When the elementary step MoI4* + SiI3* → MoI3* + SiI4* on Si-terminated Mo5Si3(110) is calculated with RPBE//rev-vdW-DF2 (remark: close to its periodic image, so may depend on the cell's size; the saddle is only one stage's, and another may be higher; DFT didn't follow the whole path), the transition-state energy relative to the separately adsorbed reactants is 1.61 eV. When an O atom (bonded to 2 In and 1 Ga; 3.31 Å from the defect) at interstitial H (charge -1; as a hydroxyl; nearest metals In at 2.6 Å, Zn at 2.7 Å, In at 2.7 Å, Ga at 3.0 Å and Ga at 3.1 Å) in a-InGaZnO4 at a low density of 4.75 g/cm³ is calculated with LAK on r2SCAN geometries (remark: such values missed their lab check; a learned potential made the glass; metals trap two of the electrons, and in HSE06 such forms are almost never as stable as charge +1), the C_Q(¹⁷O) is 5.02 MHz. We ran ωB97M-V//PBE0-D3(BJ) on the gas-phase reaction AlCl2(NHtBu) → AlCl2(NH2) + Me2C=CH2 (remark: not checked against measurements) and found that its ΔH^‡(298 K), single step is 302.0 kJ/mol, its Gibbs free energy of activation at 298 K and 1 bar (one step) is 297 kJ/mol, its Gibbs free energy of activation at 500 K and 1 bar (one step) is 294 kJ/mol and its Gibbs free energy of activation at 700 K and 1 bar (one step) is 290 kJ/mol. When gaseous SnF3(OH)⁻ (doublet, anion of: trifluoro(hydroxo)tin) is calculated with ωB97X-D3(BJ), the ZPE is 0.494 eV, the lowest harmonic frequency is 96 cm-1 and the maximum harmonic vibrational wavenumber is 3872 cm-1. When gaseous V(O)Me (name: methyloxovanadium) is calculated with ωB97X-D3(BJ), the ZPE is 1.000 eV, the lowest harmonic frequency is 64 cm-1 and the maximum harmonic vibrational wavenumber is 3125 cm-1. When a freestanding NW (wire axis ∥ [110], D = 0.79 nm) of Mo [Im-3m] (14 atoms/cell, 300 K, I ∥ wire axis) is calculated with PBEsol on rescaled r2SCAN geometries (remark: not checked against measurements), the conductance in the ballistic limit is 8.28 G₀, the specific ballistic conductance G_b/A is 1.32 ×10¹⁵ S/m², the ballistic conductance per area normalized to the bulk value is 1.07, the relative conductivity σ/σ_bulk (constant-τ approximation, same τ for both) is 0.402 and the ratio of majority-spin to total ballistic conductance is 36 %. When the reaction C3H7O* → C3H6 + O* + H* at a full inhibitor layer of isopropanol (bound by iPrOH + OH* → C3H7O* + H2O; 5.0 per nm²) on a-HfO2 with a surface OH coverage of 6.7 per nm² (1.19 nm² supercell) is calculated with transition-state theory on ωB97M-V//r2SCAN+rVV10 (remark: r2SCAN+rVV10 missed its lab check on layers' densities and losses; a lower path may exist; one patch of a glass that a learned potential made; the loss may only thin the layer; with estimated vibrations), the log10 of the net turnover frequency in s⁻¹ at 150 °C, neglecting competing reactions is -12.5, the log10 of the net turnover frequency in s⁻¹ at 250 °C, neglecting competing reactions is -7.6, the log10 of the net turnover frequency in s⁻¹ at 350 °C, neglecting competing reactions is -4.3 and the log10 of the net turnover frequency in s⁻¹ at 450 °C, neglecting competing reactions is -1.8. We ran RPBE//r2SCAN+rVV10 on the etch step (*CH2)2(*O)SiF + HF(g) → (*CH2)2SiF2 + *OH (HF breaking the Si-O back bond; CH2 in place of two of the site's O neighbours) on (101) surface of α-cristobalite SiO2 with a single-silanol density of 4.9 nm⁻² (1.63 nm² surface cell) (remark: r2SCAN+rVV10 missed its lab check on barriers) and found that its activation barrier relative to the adsorbed reactants is 1.99 eV, its transition state energy E_TS referenced to the free reactants is 1.63 eV and its E_a,rev is 1.43 eV. We ran PBEsol on rescaled r2SCAN geometries (VASP) on Si substituting for Al at an intrinsic stacking fault (ISF) on (111) in AlN [F-43m] (charge state +1) (remark: not checked against measurements; uncertain by about 0.02 eV from the potential step across the fault) and found that its dopant segregation energy at the site closest to the fault plane, taken from the side of the polar fault with the lower dopant energy, negative values meaning segregation is favored is 0.261 eV and its dopant segregation energy at the most favorable site near the fault, taken from the side of the polar fault with the lower dopant energy, negative values meaning segregation is favored is 0.061 eV. When Co on Ti's site in C54 TiSi2 [Fddd] is calculated with RPBE (remark: not checked against measurements), the minimum principal component of the elastic dipole tensor (positive = expansive) is -7.6 eV, the median of the three elastic dipole tensor eigenvalues (positive when the crystal tends to expand) is -6.4 eV and the elastic dipole tensor, max. principal value (> 0 for expansion) is -4.3 eV. When Ag at the Σ7 (111) twist grain boundary in fcc Cu (substitutional at Cu site, 0.86 solute atoms/nm²) is calculated with PBEsol + Landauer transport (remark: the same calculation in r2SCAN missed its lab check on pure metals' clean boundaries; the solute changed the boundary's structure; may not be converged), the impurity-induced excess boundary resistance (resistance × area) is 0.002 fΩ m², the RA product is 0.108 fΩ m², the mean reflection coefficient for electrons is 10.7 % and the G/A (Landauer) is 0.9950 ×10¹⁵ S/m². We ran r²SCAN on polar orthorhombic (Pca21) HfO2 with Gd on 3.12% of the cation sites and F on 1.56% of the anion sites (stress-free, one quasi-random Hf31GdO63F cell, single domain, axis 1 the long one and 3 along the polarization as counted from fluorite) (remark: not checked against measurements) and found that its e33 is -1.29 C/m2, its e31 is -1.81 C/m2, its e32 is -1.45 C/m2, its e15 is -0.29 C/m2 and its e24 is 0.62 C/m2. We ran HSE on H interstitial near the amorphous Al2O3/amorphous InGa3Zn2O8 interface (distance to interface 2 = 1.3 Å, in a-InGa3Zn2O8, CN(O) = 1 at q = +1, CN(Ga) = 1 and CN(In) = 1 at q = -1, E_F - E_VBM(a-InGa3Zn2O8) = 0, μ referenced to H2 molecules) (remark: one site in one model; not checked against measurements) and found that its ΔH_f (q = +1) is -3.18 eV and its ΔH_f (q = 0) is 2.45 eV. When an O atom (bonded to 1 In and 2 Ga; 3.44 Å from the defect) at an O vacancy holding one H (charge +1; as H on metal; the missing O was bonded to 1 In and 2 Ga; nearest metals Ga at 1.8 Å, Ga at 2.2 Å, In at 2.3 Å, In at 3.2 Å and Ga at 3.2 Å) in a-InGaO (In:Ga = 3:1) is calculated with r²SCAN (remark: such values missed their lab check; a learned potential made the glass), the C_Q(¹⁷O) is 6.15 MHz and the η_Q is 0.21. When interstitial chromium in zinc-blende ZnSe [F-43m] (at the chemical-potential limit giving the lowest formation energy, Δμ(Cr) = 0 eV (elemental reference)) is calculated with r2SCAN with HSE06 band edges (remark: a lower state may be missing; an unsure finite-size correction; not checked against measurements), the charge-state +3 formation energy (E_F at the VB maximum) is -0.13 eV. We ran harmonic transition-state theory on RPBE//rev-vdW-DF2 on Al–H bond scission of AlH* to Al* + H* over Co(0001) (remark: the saddle is mainly another motion than the bond's breaking) and found that its log10 k_f(200 °C) in s⁻¹ is 4.9, its log10 k_f(300 °C) in s⁻¹ is 6.3, its log10 k_f(400 °C) in s⁻¹ is 7.2 and its log10 k_b (s⁻¹ per site, unit coverages) at 300 °C is 7.6. We ran B2GP-PLYP-D3(BJ)//ωB97X-D3(BJ) on the gas-phase dissociative ionization e⁻ + WCl5(OiPr) → WCl5 + OiPr⁺ (rearranged) + 2 e⁻ (remark: not checked against measurements) and found that its thermochemical threshold at 0 K is 8.88 eV. We ran r2SCAN+rVV10 on the etch step (*Ge)2(*GeH)Si(OH) + H2O(g) → (*Ge)2Si(OH)2 + *GeH2 (H2O breaking the Si-Ge dimer bond) on Si0.5Ge0.5(100)-(2×1), with one H on each dimer atom (at the Si that starts bonded to O at 1.66, Ge at 2.39, Ge at 2.39 and Ge at 2.46 Å, whose 2.46 Å bond breaks, 1.22 nm² cell) (remark: this method missed its lab check on barriers; one random arrangement of the alloy) and found that its activation barrier relative to the adsorbed reactants is 1.17 eV, its transition state energy E_TS referenced to the free reactants is 0.69 eV and its E_a,rev is 1.69 eV. When anti-site disordering in Al3Nb [I4/mmm] (D0_22 phase, LRO parameter η = 0.50, 1 = fully ordered, 0 = fully disordered) is calculated with GGA-PBEsol (remark: a cell changed shape, which a film might not allow), the ρ_calc is 4.45 g/cc and the volume change relative to the perfect crystal with the same number of lattice sites (uncertainty at least 0.5 percentage points) is 3.5 %. When an O atom (bonded to 2 In and 2 Ga; 3.76 Å from the defect) at an O vacancy holding one H (charge +1; as H on metal; the missing O was bonded to 2 In and 1 Ga; nearest metals Ga at 1.7 Å, In at 2.1 Å, In at 3.3 Å, In at 3.5 Å and Ga at 3.6 Å) in amorphous multicomponent oxide with In, Ga and Zn cations in a mole ratio of 2:3:1 is calculated with r²SCAN (remark: such values missed their lab check; a learned potential made the glass; the sign means little, as η is near 1), the C_Q(¹⁷O) is -2.34 MHz and the η_Q is 0.92. We ran ωB97X-D3(BJ) on gaseous ZrCl(OMe)3⁺ (doublet, cation of: chlorotrimethoxozirconium) and found that its ZPE is 3.364 eV. When Bi on Ga's site in CuAu-ordered GaAlAs2 [P-4m2] (an ordered alloy) is calculated with r2SCAN with HSE06 band edges, the lower end of the stable charge-state range is 0.00 e. When Ir(CH2CHCH2)3* + H* → Ir(CH2CHCH2)2* + CH3CHCH2* on IrAl(110) (Al/Ir termination) is calculated with optB88-vdW//rev-vdW-DF2 (remark: this method puts whole depositions too far uphill; a bond is so stretched that an adsorbate may be little more than its pieces), the Δ_rE for separately adsorbed species is -2.37 eV. We ran r2SCAN+rVV10 on the reaction Si-OH + HCl → Si-Cl + H2O of one molecule with one Si-OH bond in amorphous SiO2 with one OH group to six Si (modelled as Si36O75H6) (at one 1.62 Å bond picked as typical, with the attacked Si bonded to 4 O, and the leaving O to 1 H and 1 Si at an angle of 115° to the bond, before the molecule comes) (remark: the glass is a bond-switching model) and found that its net charge on the attacked Si by Bader partitioning is 3.26 e and its Bader effective charge of the departing O atom is -1.46 e.